r²SCAN with HSE06 band edges gives a Sn vacancy in O20 Sn9 Ti1 [C2/m] (4i site at (0.4, 0, 0.9)) a zero phonon line (electron capture at charge 0) of 1.84 eV and a relaxation energy (electron capture at charge 0) of 2.35 eV.
r2SCAN meta-GGA predicts that a (21-30)-oriented surface of Ba1 O4 Sn3 [P-62c] (top layer Sn, then Sn, SnO2 (out of Sn2O2) and 2 O and, on the other side, top layer Sn (out of Sn2O2), then Sn and BaO) has a mean surface energy of 0.44 J/m², an empty surface states below conduction bottom of 0.45 eV and a mean tensile surface stress averaged over directions of 0.0 N/m.
r²SCAN with HSE06 band edges gives Be on B's site in RbNa2BO3 [Pmmn] (in the growth that favours it most) (remark: further charges may be stable) a formation energy with Fermi level in mid gap of -0.25 eV.
r²SCAN+rVV10 gives the (10-1) surface of C18H20Cu2I2N2O4S2 [P-1] (ending in OH (out of O2H) over O (out of O2H) and H, from the bulk band edges) an electron affinity of 4.68 eV.
r2SCAN meta-GGA gives a (001)-oriented surface of Mo3 Si4 Tb2 [P2_1/c] (top layer half a layer of Mo, then Tb) an outer atoms move out from slab middle (Mo) of -0.32 Å.
r²SCAN+rVV10 with HSE06 band edges gives N substituting for Te in Al2 Se2 Te1 [I4_1md] a unpaired electrons (charge 0) of 1 and a unpaired electrons (charge -1) of 0.00.
r²SCAN+U+rVV10 predicts that a (001)-oriented surface of Cl7 Cs1 Ti2 [P2_1/m] (top layer CsCl3, then Ti2Cl) has a moment within spheres of topmost atoms (Ti) of 0.79 μB.
r2SCAN meta-GGA predicts that defect chalcopyrite ZnGa2Se4 [I-4] has a formation energy of -0.77 eV/atom.
HSE06 hybrid DFT gives a vacancy of Hf next to interstitial H in HfZrO4 [Pc] (an ordered alloy) (remark: v_Hf can rearrange into a lower defect) a binding energy (positive if they attract) (Fermi level at mid-gap) of 2.26 eV.
r2SCAN meta-GGA gives an isolated Al solute atom in D019 Fe3Sn (remark: it replaces Sn) a heat of solution at saturation of 0.20 eV, a change of volume of -6.2 Å³ per solute atom and a solute moment of -0.1 μB.
HSE06 hybrid DFT predicts that P substituting for Si in La2 O7 Si2 [P1] (Wyck. 1a, frac. coords. 0.46 0.87 0.05) has a transition level above valence band (+1/-1) of 4.95 eV and a transition level below conduction band (+1/-1) of 1.21 eV.
r2SCAN meta-GGA predicts that a (110)-oriented surface of Ga2 Se1 Si1 [I-42d] (top layer Ga, then SiSe) has an empty surface states below conduction bottom of 0.25 eV and a tensile surface stress averaged over directions of 0.6 N/m.